DFT results

| Compound | Symmetry | System | Method | Density of states N(E) averaged over approximately E$_F$ ± 0.2 eV [states/eV per atom] | E(ε) − E(0) [meV atom⁻¹] | Axial stress under uniaxial loading (tensile positive) [GPa] |
|---|---|---|---|---|---|---|
| Sr$_2$WTiO$_6$ (strontium tungsten titanium oxide) | C2/m | uniaxial strain ∥ [100]: -2.4% | PBEsol | 0.273 | 5.267 | -5.821 |